First-principles data

Formula; Space group; System; Functional; Remark; Lattice relaxation energy in charge state 0, starting from the relaxed structure of charge state -1 [eV]; Electron–phonon coupling strength (Huang–Rhys factor) in charge state 0, from the geometry of charge state -1; 1D effective phonon energy ħΩ, charge 0, 0/-1 CCD [meV]; Lattice relaxation energy in charge state -1, starting from the relaxed structure of charge state 0 [eV]; Electron–phonon coupling strength (Huang–Rhys factor) in charge state -1, from the geometry of charge state 0; 1D effective phonon energy ħΩ, charge -1, 0/-1 CCD [meV]
monoclinic hafnia; #14; titanium substituting for hafnium, total magnetic moment 0 μB for q = 0 and 1 μB for q = -1; r2SCAN; such values missed their lab check; 0.90; 16; 50; 0.90; 16; 47